With HSE06 with r2SCAN's spin-orbit shift, we obtain for a vertical PdSe2/HfSe2 heterostructure of monolayers a calculated band gap E_g of HfSe2 of 1.13 eV and a calculated band gap E_g of PdSe2 of 2.25 eV. Calculations on a vertical PtTeS/PtTeSe heterostructure of monolayers with HSE06 with r2SCAN's spin-orbit shift yield a calculated band gap E_g of PtTeSe of 1.13 eV and a calculated band gap E_g of PtTeS of 1.23 eV.